[transition-state theory on rev-vdW-DF2//r²SCAN+rVV10 (no better than guessing on published processes)] Cu2O(100) model of Cu native oxide with 5.6 bridging OH nm⁻² compared with amorphous SiO2 with 4.1 OH nm⁻², initial uptake of MoCl5 after the inhibitor (dimethylamino)trimethylsilane (100 Pa; a layer with a one-molecule gap in each cell wherever it stays), gas-phase precursor at a pressure of 10 Pa (remark: this method missed its lab check on sticking probabilities; first steps on ideal surfaces, not a film's selectivity; one patch of a glass that a learned potential made; the slab has a lower form; this approach missed its lab check on selectivity; uptake on oxidised Cu may be too high): orders of magnitude in uptake-rate ratio, oxidized Cu over SiO2, at 250 °C = 8.4